DFT results

Q: What does r2SCAN+rVV10 give for a cubic AlN (110) slab model (rock salt, Fm-3m, 10 cation layers, no substrate) (2×2 slab model with a 46 Å² cross section, 5 H2O added to each of its two faces) (remark: not checked against measurements)?
A: The mean QTAIM charge of surface O with 4 nearest-neighbour cations is -1.70 e, the average bond length d_avg between surface OH and its 2 coordinating cations is 1.88 angstrom and the mean QTAIM charge of surface OH with 2 nearest-neighbour cations is -0.87 e.